## monoclinic SiBr$_2$Cl$_2$ [P2$_1$/c, No. 14]
HSE06 results
calculated bandgap energy: 5.91 eV

## (010)-oriented monoclinic CuSn$_2$Sb$_3$ surface [Cc, No. 9]
r²SCAN+rVV10 results
surface energy σ: 0.68 J/m²